{"compound": "monoclinic Zr3Fe2Si4", "space_group": "No. 12", "method": "r²SCAN", "elastic constant C44 [GPa]": 96.8, "elastic constant C55 [GPa]": 89.0, "elastic constant C66 [GPa]": 119, "elastic constant C15 [GPa]": 4.7, "elastic constant C25 [GPa]": 10.5, "elastic constant C35 [GPa]": -21.4}